{"compound": "the second intermediate in the aqueous oxidation of the Si-Ge bond of SiH2(OH)-Ge(GeH3)3 (a cluster model of SiGe) by H2O2", "system": "3 further explicit waters, etchant at 1 mol/L, multistep oxidation; at this point: adduct", "method": "B3LYP-D4/C-PCM", "Si-Ge distance (bond to the leaving group) [Å]": 2.398}
{"compound": "α-trisilicon tetranitride", "system": "arsenic interstitial defect", "method": "G0W0@r2SCAN + r2SCAN relaxation energies", "remark": "a lower state may be missing; the host's gap may be too narrow; not converged with the cell's size; not checked against measurements", "transition level above valence band (+2/+1) [eV]": 2.29, "transition level above valence band (+1/0) [eV]": 3.06, "transition level above valence band (0/-1) [eV]": 3.79, "transition level above valence band (-1/-2) [eV]": 5.37, "transition level above valence band (-2/-3) [eV]": 5.55}
{"compound": "ZrCl4 adsorbed on a free monolayer of MoS2, with one top S in 16 missing", "system": "coverage 0.72 per nm², intact", "method": "ωB97M-V//r2SCAN+rVV10", "remark": "not checked against measurements", "adsorption energy (negative if bound) [eV]": -0.66}
{"compound": "Σ55 (756)[11-2] symmetric tilt grain boundary in fcc Cu", "method": "r²SCAN", "shortest Cu-Cu distance [Å]": 2.33}
{"compound": "a shorted capacitor of polar (Pca21) Hf0.5Zr0.5O2 (001) between Mo(110) electrodes", "system": "6 cation planes thick, ordered alloy, bcc Mo strained to fit the film, abrupt single-domain model, polarization counted from cubic fluorite, at the interface that the polarization points away from", "method": "r2SCAN+rVV10", "remark": "not checked against measurements", "areal density of contacts from the film's O to the electrode's Mo [per nm²]": 18.9, "shortest length of contacts from the film's O to the electrode's Mo [Å]": 2.07, "mean length of contacts from the film's O to the electrode's Mo [Å]": 2.19, "areal density of contacts from the film's Hf to the electrode's Mo [per nm²]": 12.6, "shortest length of contacts from the film's Hf to the electrode's Mo [Å]": 2.93, "mean length of contacts from the film's Hf to the electrode's Mo [Å]": 3.41}
{"compound": "Mo((CH3)3CN)2(N(CH3)2)2 adsorbed on Mo(110)", "method": "rev-vdW-DF2", "remark": "this method missed its lab check on binding energies", "harmonic free energy of adsorption at 10 Pa (200 °C) [eV]": -2.83, "harmonic free energy of adsorption at 10 Pa (300 °C) [eV]": -2.43, "harmonic free energy of adsorption at 10 Pa (400 °C) [eV]": -2.03}
{"compound": "HF attack on the germanium model cluster GeH(GeH3)(OH)-GeH3 with Ge–Ge bond rupture in aqueous solution", "system": "microsolvated by 3 additional H2O, c(etchant) = 1 mol/L, direct path without an adduct", "method": "r2SCAN-D4/SMD//B3LYP-D4", "remark": "this method missed its lab check; the change with temperature is unreliable; ωB97M-V's barriers for Ge and SiGe are far above those from measured etch rates", "log10 of the Eyring rate per bond in s⁻¹ (80 °C, 1 mol/L of etchant)": -7.4}
{"compound": "antipolar orthorhombic (Pbca) ZrO2 with Ba on 3.12% of the cation sites and compensating vacancies on 1.56% of the O sites", "system": "clamped to the polar phase's (001) plane at -1% biaxial strain, in its own lowest orientation, one quasi-random Zr31BaO63 cell", "method": "r2SCAN+rVV10", "mean Bader charge of Ba [e]": 1.53, "mean Bader charge of Zr [e]": 2.68, "mean Bader charge of O [e]": -1.34}
{"compound": "a-SiOₓ (x = 1.5, Si44O66 model)", "system": "reaction Si-Si + HF → Si-F + H-Si of one molecule with one Si-Si bond, bond with the minimum transition-state energy among those sampled", "method": "rev-vdW-DF2 on r2SCAN+rVV10 geometries", "remark": "barely checked against measurements; the glass is a bond-switching model; probably about 0.2 eV too low, to judge by coupled cluster on molecules", "activation barrier (from the molecule's lowest state beside the bond) [eV]": 0.92}
{"compound": "non-crystalline In–Ga–Zn oxide with [In]:[Ga]:[Zn] = 4:1:1", "system": "O atom (bonded to 3 In and 1 Zn; 3.44 Å from the defect) at interstitial H (charge -1; as a hydroxyl; nearest metals In at 2.5 Å, Zn at 2.6 Å, In at 2.7 Å, In at 2.7 Å and In at 3.0 Å)", "method": "HSE06 on r2SCAN geometries", "remark": "such values missed their lab check; a learned potential made the glass; it may ionize in a larger cell; metals trap two of the electrons, and in HSE06 such forms are almost never as stable as charge +1", "quadrupole coupling C_Q of ¹⁷O [MHz]": 2.81}
{"compound": "gas-phase ion-pair formation e⁻ + TaCl2(OMe) → TaCl(OMe)⁺ + Cl⁻ + e⁻", "method": "PBE0-D3(BJ)//ωB97X-D3(BJ)", "remark": "not checked against measurements", "thermochemical threshold energy at 0 K [eV]": 8.30}
{"compound": "hydroxylated monoclinic HfO2(-111), with 2.3 terminal OH and 2.3 bridging OH per nm²", "system": "C atom (bonded to 3 H and Al, and to Hf of the surface) of intact adsorbed AlMe2(OiPr), coverage 0.76 per nm²", "method": "r2SCAN ΔSCF on r2SCAN+rVV10 geometries", "remark": "its lab check passed, but had no case like this", "core-level C 1s binding energy (from the vacuum level of the adsorbate-free surface, calibrated to one measured line) [eV]": 288.12}
{"compound": "B- and P-doped silica glass with B:P:Si = 3:2:14 (simulated as Si28B6P4O75)", "system": "reaction B-O + H2O → B-OH + H-O of one molecule with one B-O bond, single representative site, bond length 1.37 Å, bond angle 138° at the leaving O, nearest neighbors 3 O for the attacked B and 1 B and 1 Si for the leaving O", "method": "rev-vdW-DF2 on r2SCAN+rVV10 geometries", "remark": "barely checked against measurements; the glass is a bond-switching model; probably about 0.2 eV too low, to judge by coupled cluster on molecules", "transition-state energy (relative to the free gas and the empty glass) [eV]": 0.83, "activation barrier (from the molecule's lowest state beside the bond) [eV]": 1.28}
{"compound": "vacancy-compensated Zn-doped Pca2₁ Hf0.5Zr0.5O2, Zn on 3.12% of cation sites and vacancies on 1.56% of O sites", "system": "zero stress, one Zr16Hf15ZnO63 special quasirandom structure (SQS)", "method": "r²SCAN", "mean static permittivity (at fixed strain)": 23.7, "static permittivity along the long axis a (at fixed strain)": 20.3, "static permittivity along b (at fixed strain)": 25.3, "static permittivity along the polar axis c (at fixed strain)": 25.5}
{"compound": "gas-phase reaction SiH2I2 → SiI2 + H2", "method": "PBE0-D3(BJ)", "reaction enthalpy at 298 K [kJ/mol]": 142.9, "reaction entropy at 298 K and 1 bar [J/(mol K)]": 125}
{"compound": "the gas-phase dissociation TiCpF3 → TiF3 + Cp", "method": "PBE0-D3(BJ)//ωB97X-D3(BJ)", "remark": "not checked against measurements", "bond dissociation energy at 0 K [eV]": 3.06}
{"compound": "amorphous InGaZnO4 slab with 15.5 H adatoms per nm² on its originally bare surface", "system": "surface area of 1.16 nm² per cell", "method": "r2SCAN+rVV10", "remark": "a rebuilt layer, which a real surface needn't reach; electrons probably enter the slab's conduction band, so it's sensitive to the cell and method; one patch of a glass that a learned potential made", "highest occupied level of the slab's upper half (relative to vacuum) [eV]": -4.48, "lowest unoccupied level of the slab's upper half (relative to vacuum) [eV]": -4.08}
{"compound": "bixbyite In2O3", "space_group": "Ia-3", "system": "Ca on In's site, C2-symmetric In site, charge -1, no free-carrier scattering", "method": "r2SCAN + T-matrix and Boltzmann transport", "remark": "this method missed its lab check on dopants that give free carriers; the defect's scattering is probably a little low", "threshold defect concentration (lowering the lattice thermal conductivity at 300 K by 10%) [cm⁻³]": 2.7e+20}
{"compound": "saturated AlN(10-10) with one Al–NH2 bond per topmost Al and one N–H bond per topmost N", "system": "loss peak (mostly the scissor of NH2 bonded to Al) in the infrared difference spectrum (after less before, reacting groups only, field normal to the surface, 20 cm-1 line width) of the step N-H* + Hf(NEtMe)4 → N-Hf(NEtMe)3* + HNEtMe, in-plane cell area of 0.9 nm²", "method": "r2SCAN+rVV10", "remark": "not checked against measurements; noisy force constants; the product may have lower forms", "infrared intensity lost (per cell, as that of one line of the same height) [km/mol]": 47}
{"compound": "bcc Mo(110) / C11b WSi2(110) junction", "system": "bottom layer named first, 10:4 surface-cell coincidence, residual strain ≤ 0.7%, close-packed rows at 5° to those of the preceding crystal", "method": "r²SCAN", "remark": "an idealized interface; a lower structure may exist", "interlayer spacing (between the lower Mo and the upper WSi2) [Å]": 2.32, "shortest Mo-Si distance (between the lower Mo and the upper WSi2) [Å]": 2.57, "shortest Mo-W distance (between the lower Mo and the upper WSi2) [Å]": 2.70}
{"compound": "N(CH3)3 adsorbed on Al-terminated Al3Ti(110)", "method": "rev-vdW-DF2", "remark": "this method missed its lab check on binding energies", "harmonic free energy of adsorption at 10 Pa (200 °C) [eV]": 0.24, "harmonic free energy of adsorption at 10 Pa (300 °C) [eV]": 0.49, "harmonic free energy of adsorption at 10 Pa (400 °C) [eV]": 0.73}
{"compound": "gas-phase dissociation MoCl4(OEt)⁺ → MoCl3(OEt)⁺ + Cl", "method": "ωB97M-V//ωB97X-D3(BJ)", "remark": "not checked against measurements; far from the other functionals; the ion is at best metastable", "dissociation energy at 0 K [eV]": 1.56}
{"compound": "gas-phase dissociation MoMeCl2⁻ → MoCl2 + CH3⁻", "method": "ωB97M-V//ωB97X-D3(BJ)", "remark": "not checked against measurements", "dissociation energy at 0 K [eV]": 4.52}
{"compound": "titanium disilicide", "space_group": "Fddd", "system": "vacancy-mediated tungsten diffusion, Ti sublattice, paired with V_Ti, lattice parameters a < b < c, rich limits at the elemental references or the onset of spontaneous vacancy formation, other compounds not considered", "method": "PBEsol on r2SCAN geometries", "remark": "the same calculation in r2SCAN missed its lab check; diffusion in real samples may be far faster", "activation energy of diffusion with equilibrium vacancies (Ti-rich) [eV]": 9.58, "activation energy of diffusion with equilibrium vacancies (Si-rich) [eV]": 7.57}